Simulation summary

ScZnGa4 (space group #71)
functional: r2SCAN
imaginary part of the interband dielectric function at 0.5 eV: 57
imaginary part of the interband dielectric function at 0.75 eV: 77
imaginary part of the interband dielectric function at 1 eV: 72
imaginary part of the interband dielectric function at 1.25 eV: 52
imaginary part of the interband dielectric function at 1.5 eV: 44
imaginary part of the interband dielectric function at 2 eV: 31

K2InI3 (space group Immm)
functional: r2SCAN+rVV10
electron effective mass for density of states calculations: 2.0 m_e
Nc at 300 K: 7.2e+19 per cm³
splitting between the lowest and second-lowest conduction bands: 0.07 eV
hole mass: 0.73 m_e
valence band DOS mass: 4.2 m_e
effective valence band density of states (300 K): 2.2e+20 per cm³

Ba2ZnP2 (space group Cmc21)
functional: r2SCAN+rVV10
effective hole mass parallel to a: 0.20 m_e
hole eff. mass (b direction): 0.91 m_e
mh* along c: 1.1 m_e

Sc4Ni2PdZn (space group R-3m)
functional: r2SCAN
shortest Sc–Ni distance: 2.76 Å
shortest Sc–Pd distance: 2.79 Å
shortest Sc–Zn distance: 2.80 Å

Ba8V7O22 (space group #12)
functional: r2SCAN+U
hole eff. mass (b direction): 0.81 m_e

Sc6Co5Ru (space group #71)
functional: r2SCAN
maximum ρλ over the transport axes: 46.5 ×10⁻¹⁶ Ω m²

iridium(III) sulfate (space group #148)
functional: r2SCAN shifted to the HSE06 gap
n⊥c (λ = 589 nm): 1.93
c-axis refractive index at 589 nm: 1.91

VPd12Ag3 (space group #123)
functional: r2SCAN
cell volume per atom: 15 Å3/atom

Cs2CuBr4 (space group P4/mmm)
functional: r2SCAN+rVV10
net magnetic moment μ: 0.0 Bohr magnetons per atom

La6GeSe4 (space group #63)
functional: r2SCAN+rVV10
cell volume per atom: 30 Å3/atom

La2Pd4In5 (space group #69)
functional: r2SCAN
⟨q_Bader⟩(La): 1.56 e
⟨q_Bader⟩(Pd): -0.85 e
⟨q_Bader⟩(In): 0.06 e

Ti2V4Al3C3 (space group C2/c)
functional: r2SCAN
titanium 3d occupation number per atom: 2.9
normalized first moment of the occupied Ti 3d projected density of states about EF: -2.48 eV
vanadium 3d occupation number per atom: 3.9
normalized first moment of the occupied V 3d projected density of states about EF: -2.50 eV
aluminum 3p occupation number per atom: 2.4
normalized first moment of the occupied Al 3p projected density of states about EF: -3.19 eV

V4AlGeC2 (space group #187)
functional: r2SCAN
remark: metallic, and in good metals electrons carry most of the heat
bulk modulus divided by modulus of rigidity: 1.49
longitudinal sound velocity vL: 7.96 km/s
transverse sound velocity: 4.74 km/s
vm: 5.24 km/s
characteristic Debye temperature Θ: 686 K
amorphous limit of the lattice thermal conductivity: 1.9 W/m·K

K2LaUS4 (space group #10)
functional: r2SCAN+rVV10
VBM offset between the two spin channels: 2.76 eV
width of the fully spin-polarized energy window above the CBM: 0.26 eV

MgIn2Ga3 (space group #15)
functional: r2SCAN
In-5s N(EF) per eV per In atom: 0.11
In-5p N(EF) per eV per In atom: 0.29
Ga-4s N(EF) per eV per Ga atom: 0.098
Ga-4p N(EF) per eV per Ga atom: 0.32

Ir5Zn2GeB2 (space group #127)
functional: r2SCAN
imaginary part of the interband dielectric function at 3 eV: 14
imaginary part of the interband dielectric function at 5 eV: 10